DFT results

| crystal | space group | system | method | result |
|---|---|---|---|---|
| Al2Sc2Zr | I4/mmm, #139 | - | HSE06 | near-Fermi-level density of states (DOS, window half-width ≈ 0.2 eV) 0.743 states/eV per atom |
| YCu3Ga2 | Cmmm | on the lattice of YCu3Al2 | r²SCAN | near-Fermi-level density of states (DOS, window half-width ≈ 0.2 eV) 0.337 states/eV per atom; direction-averaged Drude plasma frequency 5.861 eV; orientationally averaged ρλ figure of merit 11.57 10⁻¹⁶ Ω m² |
| Nb4VRu | P4/mmm, #123 | - | optPBE-vdW | near-Fermi-level density of states (DOS, window half-width ≈ 0.2 eV) 0.942 states/eV per atom |
| Zr2TiPdSi4 | Pm, #6 | - | PBEsol | near-Fermi-level density of states (DOS, window half-width ≈ 0.2 eV) 0.560 states/eV per atom; Hill shear modulus 43.84 GPa; Hill Young's modulus E_H 119.8 GPa; Hill-averaged Poisson ratio 0.366; aggregate compressional wave velocity V_P 5.934 km/s; isotropic aggregate V_S 2.729 km/s |
| ErInCu4 | F-43m, #216 | - | LDA+U | near-Fermi-level density of states (DOS, window half-width ≈ 0.2 eV) 0.131 states/eV per atom; near-E_F spin polarization -19.99 %; largest single-site spin moment (m_max) 2.938 μB |
| TiAl2 | Cmmm, #65 | - | LDA | near-Fermi-level density of states (DOS, window half-width ≈ 0.2 eV) 0.436 states/eV per atom |
| ZrV2B2 | I4/mmm | - | LDA+SOC | near-Fermi-level density of states (DOS, window half-width ≈ 0.2 eV) 0.526 states/eV per atom |
| Ti2VPd | P42/mmc, #131 | - | WC | near-Fermi-level density of states (DOS, window half-width ≈ 0.2 eV) 1.032 states/eV per atom |
| PtPdPb | C2/m, #12 | - | r²SCAN | near-Fermi-level density of states (DOS, window half-width ≈ 0.2 eV) 0.361 states/eV per atom |
| Ge3Sn | C2/m, #12 | - | r2SCAN+D3(BJ) | near-Fermi-level density of states (DOS, window half-width ≈ 0.2 eV) 0.015 states/eV per atom |
| Mg3Zn2Cu | Cmmm, #65 | - | WC | near-Fermi-level density of states (DOS, window half-width ≈ 0.2 eV) 0.290 states/eV per atom |
| Sr2CoCu | R3m | - | PBEsol | near-Fermi-level density of states (DOS, window half-width ≈ 0.2 eV) 0.802 states/eV per atom; average v_F 2.202 10⁵ m/s; near-E_F spin polarization -23.21 %; Hill shear modulus 12.09 GPa; Hill Young's modulus E_H 31.48 GPa; elastic stiffness c11 70.67 GPa |